First-principles data

When a Ga atom (bonded to 4 O; 3.78 Å from the defect) (the higher in coupling of 2 such) at an O vacancy (charge 0; the missing O was bonded to 2 In and 1 Ga; nearest metals Ga at 1.4 Å, In at 1.8 Å, In at 2.3 Å, Zn at 2.7 Å and Zn at 3.4 Å) in amorphous In-Ga-Zn-O (In:Ga:Zn = 4:2:3) is calculated with HSE06 on r2SCAN geometries (remark: such values missed their lab check; a learned potential made the glass), the ⁷¹Ga quadrupolar coupling constant C_Q is 18.3 MHz. We ran LAK on r2SCAN geometries on a Ga atom (bonded to 4 O; 3.61 Å from the defect) at an O vacancy holding two H (charge 0; as two H on metals; the missing O was bonded to 2 In and 1 Zn; nearest metals In at 2.1 Å, In at 2.5 Å, Zn at 2.5 Å, Zn at 2.6 Å and Zn at 3.7 Å) in underdense amorphous InGaZnO<sub>4</sub> of density 4.75 g/cm³ (remark: such values missed their lab check; a learned potential made the glass) and found that its ⁷¹Ga quadrupolar coupling constant C_Q is -13.8 MHz. We ran r2SCAN meta-GGA on a Ga atom (bonded to 5 O; to 4 O without the defect; 3.80 Å from the defect) at an O vacancy holding one H (charge +1; as H on metal; the missing O was bonded to 2 In and 1 Ga; nearest metals In at 1.8 Å, In at 2.0 Å, Ga at 2.8 Å, In at 3.6 Å and Ga at 3.7 Å) in a-In-Ga-O (cation ratio In:Ga = 1:1) (remark: such values missed their lab check; a learned potential made the glass; includes a lasting rearrangement of the glass) and found that its ⁷¹Ga quadrupolar coupling constant C_Q is 18.0 MHz and its quadrupole asymmetry parameter η is 0.70. When a Ga atom (bonded to 3 O and 1 H; to 4 O without the defect; 1.64 Å from the defect) at an O vacancy holding two H (charge +2; as one H on metal and a hydroxyl; the missing O was bonded to 2 Ga and 1 Zn; nearest metals Ga at 1.7 Å, Ga at 2.1 Å, Zn at 2.2 Å, Zn at 3.3 Å and Zn at 3.5 Å) in a-Ga-Zn-O (cation ratio Ga:Zn = 1:1) is calculated with LAK on r2SCAN geometries (remark: such values missed their lab check; a learned potential made the glass), the ⁷¹Ga quadrupolar coupling constant C_Q is 18.1 MHz. We ran LAK on r2SCAN geometries on a Ga atom (bonded to 4 O; 3.98 Å from the defect) at an O vacancy (charge +2; the missing O was bonded to 1 In and 2 Ga; nearest metals In at 2.0 Å, Ga at 2.6 Å, Ga at 2.7 Å, Zn at 3.1 Å and Zn at 3.3 Å) in amorphous In-Ga-Zn oxide (In:Ga:Zn = 2:1:1) (remark: such values missed their lab check; a learned potential made the glass) and found that its ⁷¹Ga quadrupolar coupling constant C_Q is -24.8 MHz. We ran HSE06 on r2SCAN geometries on a Ga atom (bonded to 4 O; 2.37 Å from the defect) at interstitial H (charge -1; as a hydroxyl; nearest metals Ga at 2.4 Å, Ga at 2.4 Å, In at 2.6 Å, In at 2.6 Å and Ga at 3.0 Å) in amorphous In-Ga-Zn-O (In:Ga:Zn = 1:3:2) (remark: such values missed their lab check; a learned potential made the glass; it may ionize in a larger cell; metals trap two of the electrons, and in HSE06 such forms are almost never as stable as charge +1) and found that its ⁷¹Ga quadrupolar coupling constant C_Q is 18.4 MHz. When a Ga atom (bonded to 5 O; to 4 O without the defect; 2.52 Å from the defect) at interstitial H (charge -1; as a hydroxyl; nearest metals Ga at 2.5 Å, Ga at 2.5 Å, Zn at 2.6 Å, Zn at 2.7 Å and Ga at 3.1 Å) in a-Ga-Zn-O (cation ratio Ga:Zn = 2:1) is calculated with HSE06 on r2SCAN geometries (remark: such values missed their lab check; a learned potential made the glass; metals trap two of the electrons, and in HSE06 such forms are almost never as stable as charge +1; includes a lasting rearrangement of the glass), the ⁷¹Ga quadrupolar coupling constant C_Q is 24.6 MHz. We ran r2SCAN meta-GGA on a Ga atom (bonded to 4 O; 3.53 Å from the defect) at interstitial H (charge -1; as H on metal; nearest metals Ga at 1.5 Å, Zn at 2.2 Å, Zn at 2.3 Å, Zn at 2.9 Å and Zn at 3.4 Å) in a-Ga-Zn-O (cation ratio Ga:Zn = 1:2) (remark: such values missed their lab check; a learned potential made the glass; usually not the lowest form at this charge) and found that its ⁷¹Ga quadrupolar coupling constant C_Q is -13.2 MHz and its quadrupole asymmetry parameter η is 0.54. When a Ga atom (bonded to 5 O; 3.70 Å from the defect) at an O vacancy holding one H (charge +1; as H on metal; the missing O was bonded to 2 In and 1 Ga; nearest metals Ga at 1.9 Å, In at 2.2 Å, In at 2.4 Å, Ga at 3.0 Å and Ga at 3.4 Å) in a-In-Ga-O (cation ratio In:Ga = 1:2) is calculated with r2SCAN meta-GGA (remark: such values missed their lab check; a learned potential made the glass), the ⁷¹Ga quadrupolar coupling constant C_Q is 25.7 MHz and the quadrupole asymmetry parameter η is 0.06. When a Ga atom (bonded to 5 O; 3.11 Å from the defect) at an O vacancy (charge +2; the missing O was bonded to 3 In; nearest metals In at 2.1 Å, In at 2.4 Å, In at 2.5 Å, Ga at 3.1 Å and Zn at 3.5 Å) in amorphous In-Ga-Zn-O (In:Ga:Zn = 5:1:3) is calculated with HSE06 on r2SCAN geometries (remark: such values missed their lab check; a learned potential made the glass), the ⁷¹Ga quadrupolar coupling constant C_Q is -11.5 MHz. When a Ga atom (bonded to 4 O; 2.70 Å from the defect) at interstitial H (charge -1; as H on metal; nearest metals Ga at 1.6 Å, Zn at 1.9 Å, Zn at 2.6 Å, Ga at 2.7 Å and Ga at 3.1 Å) in amorphous In-Ga-Zn-O (In:Ga:Zn = 1:3:6) is calculated with LAK on r2SCAN geometries (remark: such values missed their lab check; a learned potential made the glass; usually not the lowest form at this charge), the ⁷¹Ga quadrupolar coupling constant C_Q is -10.2 MHz. We ran r2SCAN meta-GGA on a Ga atom (bonded to 4 O at 1.81 to 1.85 Å) in amorphous In-Ga-Zn-O (In:Ga:Zn = 1:1:2) (defect-free, quenched sample 4) (remark: such values missed their lab check; a learned potential made the glass) and found that its ⁷¹Ga quadrupolar coupling constant C_Q is -13.9 MHz and its quadrupole asymmetry parameter η is 0.58. When a Ga atom (bonded to 4 O; 3.60 Å from the defect) at interstitial H (charge -1; as H on metal; nearest metals Zn at 1.8 Å, In at 1.9 Å, In at 2.8 Å, Zn at 3.1 Å and Ga at 3.3 Å) in amorphous In-Ga-Zn oxide (In:Ga:Zn = 3:1:2) is calculated with r2SCAN meta-GGA (remark: such values missed their lab check; a learned potential made the glass; usually not the lowest form at this charge; the sign means little, as η is near 1), the ⁷¹Ga quadrupolar coupling constant C_Q is 14.6 MHz and the quadrupole asymmetry parameter η is 0.94. When a Ga atom (bonded to 5 O; 3.36 Å from the defect) at interstitial H (charge +1; as a hydroxyl; nearest metals In at 2.6 Å, In at 2.6 Å, In at 2.9 Å, In at 3.2 Å and Ga at 3.4 Å) in amorphous In-Ga oxide (In:Ga = 2:1) is calculated with LAK on r2SCAN geometries (remark: such values missed their lab check; a learned potential made the glass), the ⁷¹Ga quadrupolar coupling constant C_Q is 8.7 MHz. When a Ga atom (bonded to 4 O; 2.68 Å from the defect) at interstitial H (charge +1; as a hydroxyl; nearest metals Ga at 2.4 Å, Ga at 2.4 Å, Ga at 2.7 Å, Ga at 2.7 Å and Ga at 2.7 Å) in Ga<sub>2</sub>O<sub>3</sub> in the amorphous phase is calculated with HSE06 on r2SCAN geometries (remark: such values missed their lab check; a learned potential made the glass), the ⁷¹Ga quadrupolar coupling constant C_Q is -12.4 MHz. When a Ga atom (bonded to 4 O; to 5 O without the defect; 2.49 Å from the defect) at an O vacancy (charge 0; the missing O was bonded to 2 In, 1 Ga and 1 Zn; nearest metals Zn at 1.5 Å, In at 1.9 Å, Ga at 2.5 Å, In at 2.6 Å and Zn at 3.1 Å) in amorphous In-Ga-Zn oxide (In:Ga:Zn = 2:1:2) is calculated with r2SCAN meta-GGA (remark: such values missed their lab check; a learned potential made the glass), the ⁷¹Ga quadrupolar coupling constant C_Q is -25.4 MHz and the quadrupole asymmetry parameter η is 0.71. We ran HSE06 on r2SCAN geometries on a Ga atom (bonded to 4 O; 3.26 Å from the defect) at interstitial H (charge -1; as a hydroxyl; nearest metals Zn at 2.4 Å, In at 2.5 Å, In at 2.5 Å, In at 2.6 Å and In at 2.9 Å) in amorphous In-Ga-Zn-O (In:Ga:Zn = 2:3:1) (remark: such values missed their lab check; a learned potential made the glass; metals trap two of the electrons, and in HSE06 such forms are almost never as stable as charge +1; includes a lasting rearrangement of the glass; the sign means little, as η is near 1) and found that its ⁷¹Ga quadrupolar coupling constant C_Q is -10.3 MHz. When a Ga atom (bonded to 5 O at 1.83 to 2.15 Å) in amorphous In-Ga-Zn-O (In:Ga:Zn = 1:1:4) (defect-free, quenched sample 3) is calculated with HSE06 on r2SCAN geometries (remark: such values missed their lab check; a learned potential made the glass), the ⁷¹Ga quadrupolar coupling constant C_Q is 26.6 MHz. When a Ga atom (bonded to 5 O; 3.26 Å from the defect) at an O vacancy holding one H (charge +1; as H on metal; the missing O was bonded to 1 In and 2 Ga; nearest metals Ga at 2.1 Å, In at 2.3 Å, Ga at 2.7 Å, Ga at 3.3 Å and In at 3.5 Å) in amorphous In-Ga oxide (In:Ga = 3:1) is calculated with HSE06 on r2SCAN geometries (remark: such values missed their lab check; a learned potential made the glass), the ⁷¹Ga quadrupolar coupling constant C_Q is 9.6 MHz. When a Ga atom (with a share of the trapped electrons; neighbours O at 1.85, 1.98, 2.03 and 2.05 Å; nearest metal Ga at 2.55 Å; 2.21 Å from the defect) at an O vacancy holding one H (charge -1; as H on metal; the missing O was bonded to 3 Ga; nearest metals Ga at 2.1 Å, Ga at 2.2 Å, Ga at 2.3 Å, Ga at 3.1 Å and Ga at 3.7 Å) in a-In-Ga-O (cation ratio In:Ga = 1:5) is calculated with LAK on r2SCAN geometries (remark: such values missed their lab check; a learned potential made the glass; metals trap two of the electrons, and in HSE06 such forms are almost never as stable as charge +1; includes a lasting rearrangement of the glass), the ⁷¹Ga quadrupolar coupling constant C_Q is -23.5 MHz and the quadrupole asymmetry parameter η is 0.41. When a Ga atom (bonded to 4 O at 1.81 to 1.93 Å) in amorphous In-Ga-Zn-O (In:Ga:Zn = 2:2:1) (defect-free, quenched sample 1) is calculated with LAK on r2SCAN geometries (remark: such values missed their lab check; a learned potential made the glass), the ⁷¹Ga quadrupolar coupling constant C_Q is 24.0 MHz. We ran HSE06 on r2SCAN geometries on a Ga atom (neighbours O at 1.88, 1.89, 1.92 and 2.00 Å; H at 1.70 Å; nearest metal Zn at 3.02 Å; 1.7 Å from the defect) at an O vacancy holding one H (charge -1; as H on metal; the missing O was bonded to 2 In and 2 Ga; nearest metals In at 2.0 Å, In at 2.3 Å, Ga at 2.3 Å, Ga at 2.3 Å and In at 2.9 Å) in amorphous In-Ga-Zn-O (In:Ga:Zn = 3:2:1) (remark: such values missed their lab check; a learned potential made the glass; it may ionize in a larger cell; metals trap two of the electrons, and in HSE06 such forms are almost never as stable as charge +1) and found that its ⁷¹Ga quadrupolar coupling constant C_Q is 18.3 MHz and its quadrupole asymmetry parameter η is 0.37. When a Ga atom (bonded to 5 O; 2.34 Å from the defect) at an O vacancy holding two H (charge +2; as one H on metal and a hydroxyl; the missing O was bonded to 1 In and 3 Zn; nearest metals In at 2.0 Å, Zn at 2.1 Å, Zn at 2.3 Å, Zn at 2.8 Å and Zn at 3.1 Å) in amorphous In-Ga-Zn oxide (In:Ga:Zn = 3:1:1) is calculated with LAK on r2SCAN geometries (remark: such values missed their lab check; a learned potential made the glass), the ⁷¹Ga quadrupolar coupling constant C_Q is 13.4 MHz. We ran r2SCAN meta-GGA on a Ga atom (bonded to 4 O; 3.03 Å from the defect) at interstitial H (charge -1; as a hydroxyl; nearest metals In at 2.4 Å, In at 2.4 Å, In at 2.5 Å, In at 2.9 Å and Ga at 3.0 Å) in amorphous In-Ga-Zn oxide (In:Ga:Zn = 4:1:1) (remark: such values missed their lab check; a learned potential made the glass; metals trap two of the electrons, and in HSE06 such forms are almost never as stable as charge +1; includes a lasting rearrangement of the glass) and found that its ⁷¹Ga quadrupolar coupling constant C_Q is 5.9 MHz and its quadrupole asymmetry parameter η is 0.56.